{"formula": "clean TiN(100) surface after addition of 2.8 F/nm²", "case": "recoil ejection of TiF from the surface, T = 0 K, supercell area 0.71 nm², one trajectory following a 8.526 eV outward normal recoil of the whole TiF species, with its Ti atom 1.82 Å deeper than the topmost atom and 5 Ti–N bonds to the surface", "xc": "r2SCAN molecular dynamics", "F_restoring on TiF at t = 10.35 fs [eV/Å]": 2.69, "F_restoring on TiF at t = 22.29 fs [eV/Å]": 4.43, "F_restoring on TiF at t = 35.94 fs [eV/Å]": 4.06, "F_restoring on TiF at t = 55.16 fs [eV/Å]": 2.23, "F_restoring on TiF at t = 77.61 fs [eV/Å]": 1.06, "F_restoring on TiF at t = 111.3 fs [eV/Å]": 0.78}